At the GW (G0W0 from PBE) level, ZrCoAs [F-43m] shows a calculated smallest direct gap of 2.166 eV.

According to PBEsol, tetragonal ordered Hf$_{0.75}$Zr$_{0.25}$O$_{2}$ [P$\bar{4}$2m, No. 111] ((001)-plane biaxial strain: +1%) has a calculated smallest direct gap of 4.228 eV.